DFT results

gaseous Fe(CO)4(N2)⁻, doublet, in loosely held pieces, anion of: tetracarbonyl(dinitrogen)iron by ωB97X-D3(BJ) -> shortest Fe-C distance 1.769 Å